GFN1-xTB (tight binding) run on MoS₂Se₂W in P6̄m2 (remark: doubtful: it relaxed to a cell whose proportions differ from the given one's by over 8%) finished: lowest zone-centre optic mode frequency (negative when imaginary) = 24.48 cm-1
PBEsol run on beryllium mercury zinc telluride (Be₂HgZn₂Te₅) in I4̄m2 finished: lowest zone-centre optic mode frequency (negative when imaginary) = 21.63 cm-1
PBEsol run on HfZrSi2 in P4/mmm, +3% uniaxial strain along [100] finished: lowest zone-centre optic mode frequency (negative when imaginary) = 89.57 cm-1
EAM (force field) run on Ni5PtCu10 in Cmmm finished: lowest zone-centre optic mode frequency (negative when imaginary) = 91.45 cm-1
SevenNet-l3i5 (machine-learned potential) run on silver aluminum gallium selenide (Ag₄AlGa₃Se₈) in C2 finished: lowest zone-centre optic mode frequency (negative when imaginary) = 32.39 cm-1
vdW-DF-cx run on BrF₃Tl₄ in Pmmm finished: lowest zone-centre optic mode frequency (negative when imaginary) = -103.5 cm-1
rVV10 run on C₇H₁₀O₅ in P2₁, at 6 gigapascals finished: lowest zone-centre optic mode frequency (negative when imaginary) = 63.53 cm-1
MACE-MPA-0 (machine-learned potential) run on intermetallic Ni₇Mg in Fm3̄m finished: lowest zone-centre optic mode frequency (negative when imaginary) = 115.7 cm-1
r2SCAN run on Ce2ZnNiN in P4/mmm finished: lowest zone-centre optic mode frequency (negative when imaginary) = -46.89 cm-1
PET-MAD-S 1.6 (machine-learned potential) run on MgZn3W4S16 in C2 finished: lowest zone-centre optic mode frequency (negative when imaginary) = 21.79 cm-1
SevenNet-l3i5 (machine-learned potential) run on intermetallic FeCoMnNi in P2/m (remark: not the ground state) finished: lowest zone-centre optic mode frequency (negative when imaginary) = 92.94 cm-1
PBEsol run on AlBiInP in P3m1 finished: lowest zone-centre optic mode frequency (negative when imaginary) = 17.23 cm-1
MACE-MPA-0 (machine-learned potential) run on intermetallic TaNb₂TiCo₈ in P3m1 finished: lowest zone-centre optic mode frequency (negative when imaginary) = 76.18 cm-1
SevenNet-0 (machine-learned potential) run on intermetallic Mg₃VNi₄ in R3̄m finished: lowest zone-centre optic mode frequency (negative when imaginary) = 83.76 cm-1
PET-OMat-S (machine-learned potential) run on rhodium lithium gallium germanide (Rh₄LiGaGe₂) in P4/mmm finished: lowest zone-centre optic mode frequency (negative when imaginary) = 97.78 cm-1
vdW-DF2 run on Sr2PdCd in P4/mmm finished: lowest zone-centre optic mode frequency (negative when imaginary) = 56.87 cm-1
PET-OMat-S (machine-learned potential) run on KNiGaF6 in P312 finished: lowest zone-centre optic mode frequency (negative when imaginary) = 100.7 cm-1
MACE-MPA-0 (machine-learned potential) run on intermetallic HfZrPtCo in F4̄3m finished: lowest zone-centre optic mode frequency (negative when imaginary) = -51.56 cm-1
rVV10 run on C₅H₉NO₃S in P1, at 3 gigapascals finished: lowest zone-centre optic mode frequency (negative when imaginary) = 92.78 cm-1
PET-MAD-S 1.6+D3(BJ) (machine-learned potential) run on C₂H₄Sb₄ in Cc, at 3 gigapascals finished: lowest zone-centre optic mode frequency (negative when imaginary) = 54.36 cm-1
rev-vdW-DF2 run on BaSrSbI in R3m finished: lowest zone-centre optic mode frequency (negative when imaginary) = 54.17 cm-1
SevenNet-0 (machine-learned potential) run on intermetallic La₂Pd₆In in P3̄m1 finished: lowest zone-centre optic mode frequency (negative when imaginary) = 58.80 cm-1
Stillinger-Weber (force field) run on Cd₂S₅Se₂Zn₅ in R3m finished: lowest zone-centre optic mode frequency (negative when imaginary) = 36.41 cm-1
PBEsol run on strontium gold phosphide (Sr₂AuP) in R3m finished: lowest zone-centre optic mode frequency (negative when imaginary) = 60.46 cm-1
MACE-MPA-0 (machine-learned potential) run on Ba3GaO in Pm-3m finished: lowest zone-centre optic mode frequency (negative when imaginary) = 23.38 cm-1
SevenNet-l3i5 (machine-learned potential) run on AlN₂Ti₃ MAX phase finished: lowest zone-centre optic mode frequency (negative when imaginary) = 61.45 cm-1
PBEsol run on CdGa2SnAs4 in I-42m finished: lowest zone-centre optic mode frequency (negative when imaginary) = 53.94 cm-1
PET-OMat-S (machine-learned potential) run on lead chromium sulfide (PbCrS₂) in P4/nmm finished: lowest zone-centre optic mode frequency (negative when imaginary) = -82.88 cm-1
SevenNet-l3i5 (machine-learned potential) run on intermetallic FeCo₂Rh in I4̄m2 finished: lowest zone-centre optic mode frequency (negative when imaginary) = 73.52 cm-1
r2SCAN run on nickel lead germanide (Ni₅PbGe) in P4/mmm finished: lowest zone-centre optic mode frequency (negative when imaginary) = 91.13 cm-1
PET-OMat-S+D3(BJ) (machine-learned potential) run on CsAuC2 in P42/mmc finished: lowest zone-centre optic mode frequency (negative when imaginary) = 15.86 cm-1
PET-OMat-S (machine-learned potential) run on intermetallic MnCo₂Pd₉ in P4/mmm finished: lowest zone-centre optic mode frequency (negative when imaginary) = 73.30 cm-1